Task: estimate the PBEsol+U result for a two-dimensional crystal of Mn2MgO8.
Answer: electron affinity χ 6.38 eV

Task: estimate the r2SCAN+D3(BJ)-ATM result for the (010) surface of Cd2HgSe2Te [Cm] (11.0 Å film).
Answer: electron affinity χ 4.36 eV

Q: What does r²SCAN give for the (11-20) surface of SrAuAs [P-6m2] (4.4 Å film)?
A: The electron affinity χ is 2.92 eV.

Q: What does rVV10 give for a sheet of Mn2NiO8 [P-3] (2 layers)?
A: The electron affinity χ is 7.36 eV.

Q: What does HISS give for a neutral Sn-on-Zn antisite in a sheet of SnZnSeTe (36-atom cell) (remark: doubtful)?
A: The electron affinity χ is 4.58 eV.

Q: What does LDA give for a (010) thin film of scandium aluminate (ScAlO3) (with a thickness of about 8 Å, orientation given in the ordered crystal's own axes)?
A: The electron affinity χ is 2.03 eV.

Task: estimate the r2SCAN+D3(BJ) result for a two-dimensional crystal of monoclinic AsS2 [C2] (2-layer) (remark: doubtful: the cells may differ in a second way, such as a distortion that only some of them made, so their differences needn't come from the stated change).
Answer: electron affinity χ 3.56 eV

Task: estimate the HISS result for the orthorhombic Li2RbF3(100) surface [Immm] (7.7-Å-thick slab).
Answer: electron affinity χ 0.69 eV

Q: What does HISS give for As substituting for Se (site 1 of 5) in a sheet of Ga8Te3Se5 (10% As) (remark: doubtful)?
A: The electron affinity χ is 5.13 eV.

Task: estimate the vdW-DF-cx result for the rhombohedral BiLi2RbCl6(11-20) surface [R-3] (9.9-Å-thick slab).
Answer: electron affinity χ 3.96 eV

Q: What does TM give for the trigonal SrNa2O2(11-20) surface [P-3m1] (11.2-Å-thick slab)?
A: The electron affinity χ is 1.87 eV.

Q: What does HSE06 give for the (11-20) surface of Sc2GeTe [R3m] (5.9 Å film) (remark: doubtful)?
A: The electron affinity χ is 3.68 eV.